rev-vdW-DF2 predicts that B in place of one Si atom 0.3 Å below the Si-terminated C49-TiSi2(021) surface (axes a < c < b, B relaxes off the site) (remark: this method missed its lab check on pure metals; the real surface would probably be partly covered by its own adatoms) has a substitution energy of B for Si (B referenced to gas-phase BH3 minus 3/2 H2, Si to solid Si) of 0.20 eV and a segregation energy relative to the equivalent site 5.1 Å below the surface (negative if this site is favored) of -0.04 eV.
r²SCAN+rVV10 on rescaled rev-vdW-DF2 geometries predicts that a substitutional Pt impurity at a lattice site 5.4 Å beneath the (100) surface of Cu (remark: the same calculation in rev-vdW-DF2 missed its lab check on pure metals) has a Pt-for-Cu substitution energy vs. solid platinum and copper of -0.62 eV.
BEEF-vdW on rescaled rev-vdW-DF2 geometries predicts that one copper atom incorporated on the cobalt sublattice of CoAl at 4.1 Å below the Al/Co-terminated (110) face (remark: the same calculation in rev-vdW-DF2 missed its lab check on pure metals) has a substitution energy ΔE_sub (Cu source: solid Cu, Co sink: bulk ferromagnetic Co) of 1.02 eV.
rev-vdW-DF2 predicts that Ru in place of one Si atom in the top plane of the Si-terminated hexagonal MoSi2(10-11) surface (remark: this method missed its lab check on pure metals; metastable, as a structure with a displaced host atom lies lower) has a Ru-for-Si substitution energy vs. solid ruthenium and silicon of 1.79 eV and a segregation energy relative to the equivalent site 4.5 Å below the surface (negative if this site is favored) of -0.31 eV.
RPBE on rescaled rev-vdW-DF2 geometries predicts that tungsten incorporated at one Si lattice site 0.4 Å beneath the NbSi2(10-12) surface (Si-terminated) (remark: the same calculation in rev-vdW-DF2 missed its lab check on pure metals) has a W-for-Si substitution energy vs. solid tungsten and silicon of 2.71 eV and a segregation energy relative to the equivalent site 4.1 Å below the surface (negative if this site is favored) of 0.35 eV.
RPBE on rescaled rev-vdW-DF2 geometries gives one Mg atom filling a single Ta vacancy 3.3 Å beneath the Si-terminated (10-12) facet of TaSi2 (remark: the same calculation in rev-vdW-DF2 missed its lab check on pure metals) a Mg-for-Ta substitution energy vs. solid magnesium and tantalum of 2.44 eV and a segregation energy relative to the equivalent site 4.2 Å below the surface (negative if this site is favored) of -0.36 eV.
rev-vdW-DF2 predicts that I in place of one Si atom 1.5 Å below the Si-terminated CoSi2(111) surface (remark: this method missed its lab check on pure metals; the thin clean slab is slightly more stable with its upper planes slid; metastable, as the impurity lies over 1 eV lower away from the site) has an I_Si defect formation energy with chemical potentials fixed by gas-phase HI minus ½ H2 for I and the elemental solid for Si of 3.20 eV and a segregation energy relative to the equivalent site 6.1 Å below the surface (negative if this site is favored) of -0.09 eV.
r²SCAN+rVV10 on rescaled rev-vdW-DF2 geometries predicts that one As dopant at a first-layer Rh lattice site of the Rh(100) slab (remark: the same calculation in rev-vdW-DF2 missed its lab check on pure metals) has a substitution energy of As for Rh (As referenced to gas-phase AsH3 minus 3/2 H2, Rh to solid Rh) of -2.43 eV and a segregation energy relative to the equivalent site 3.7 Å below the surface (negative if this site is favored) of -1.75 eV.
RPBE on rescaled rev-vdW-DF2 geometries predicts that Al in place of one Sc atom in the top plane of the Sc-terminated ScSi(010) surface (axes c < a < b) (remark: the same calculation in rev-vdW-DF2 missed its lab check on pure metals) has an Al-for-Sc substitution energy vs. solid aluminum and scandium of 1.86 eV.
BEEF-vdW on rescaled rev-vdW-DF2 geometries predicts that Sn in place of one Ni atom 0.2 Å below the Al/Ni-terminated NiAl(110) surface (Sn relaxes off the site) (remark: the same calculation in rev-vdW-DF2 missed its lab check on pure metals) has a substitution energy (Sn taken from solid α-Sn, Ni returned to ferromagnetic solid Ni) of 0.34 eV and a segregation energy relative to the equivalent site 4.2 Å below the surface (negative if this site is favored) of -3.33 eV.
RPBE on rescaled rev-vdW-DF2 geometries gives N in place of one Ni atom 1.7 Å below the Ni/Si-terminated NiSi(111) surface (axes b < a < c, N relaxes off the site) (remark: the same calculation in rev-vdW-DF2 missed its lab check on pure metals) an E_sub (N from NH3(g) − 3/2 H2(g), Ni to FM bulk Ni) of 1.63 eV and a segregation energy relative to the equivalent site 4.0 Å below the surface (negative if this site is favored) of -1.21 eV.
BEEF-vdW on rescaled rev-vdW-DF2 geometries predicts that one Ti atom filling a single Pt vacancy 1.0 Å beneath the Si-terminated (011) facet of PtSi (b < a < c setting) (remark: the same calculation in rev-vdW-DF2 missed its lab check on pure metals) has a Ti-for-Pt substitution energy vs. solid titanium and platinum of 0.60 eV and a segregation energy relative to the equivalent site 4.0 Å below the surface (negative if this site is favored) of 0.34 eV.
RPBE on rescaled rev-vdW-DF2 geometries gives one Ge dopant at a first-layer Mo lattice site of the Mo(110) slab (remark: the same calculation in rev-vdW-DF2 missed its lab check on pure metals) a Ge-for-Mo substitution energy vs. solid germanium and molybdenum of -1.44 eV and a segregation energy relative to the equivalent site 4.4 Å below the surface (negative if this site is favored) of -1.55 eV.
r²SCAN+rVV10 on rescaled rev-vdW-DF2 geometries gives one carbon atom incorporated on the ruthenium sublattice of RuAl at 4.2 Å below the Al/Ru-terminated (110) face (off-site relaxation of C) (remark: the same calculation in rev-vdW-DF2 missed its lab check on pure metals; the slab may have a lower magnetic state) a ΔE_sub for C replacing Ru, with μ(C) = E(CH4, gas) − 2 E(H2, gas) and μ(Ru) = E(solid Ru) per atom of 4.34 eV.
BEEF-vdW on rescaled rev-vdW-DF2 geometries predicts that substitutional Mg at the Al site 2.5 Å below the Al/Sc-terminated Al3Sc(111) surface (remark: the same calculation in rev-vdW-DF2 missed its lab check on pure metals) has a Mg-for-Al substitution energy vs. solid magnesium and aluminum of 0.67 eV and a segregation energy relative to the equivalent site 4.9 Å below the surface (negative if this site is favored) of 0.07 eV.
RPBE on rescaled rev-vdW-DF2 geometries predicts that substitutional S on the Rh site 3.3 Å below the Si-terminated (011) surface of MnP-type RhSi (b < a < c setting) (remark: the same calculation in rev-vdW-DF2 missed its lab check on pure metals) has a reaction energy for substituting S for Rh, consuming H2S(g) and releasing H2(g) and Rh(s) of 3.19 eV.